Calculated properties

- YCa3Te4 [C2/m]: HSE06 hybrid DFT computed band gap 0.00 eV
- Be2Rh3Li14H11 [I4mm]: HSE06 hybrid DFT computed band gap 0.00 eV
- Mo2WN6 [P-62m]: HSE06 hybrid DFT computed band gap 1.15 eV
- zinc blende CrTe: r2SCAN meta-GGA computed band gap 0.00 eV [experimental value: CrTe (B8_1 (NiAs type), P63/mmc): band gap = 0 eV (metallic, no gap)]
- AlFe6Ge [P4/mmm]: r2SCAN meta-GGA computed band gap 0.00 eV
- Nd2MgTiO6 [P21/c]: r2SCAN meta-GGA (remark: 4f levels left out) computed band gap 3.85 eV
- Rh2Mg3H12 [Pn-3]: HSE06 hybrid DFT computed band gap 3.59 eV
- Ru2HfSe6 [P3m1]: r2SCAN+rVV10 (remark: without spin-orbit coupling) computed band gap 0.11 eV